Ag3SO4F in P-43m / DFT (r2SCAN) / orientationally averaged effective hole mass (harmonic average) 1.357 m0
orthorhombic BeZn₃SeTe₃ in Amm2, #38 / DFT (r2SCAN) / orientationally averaged effective hole mass (harmonic average) 0.271 m0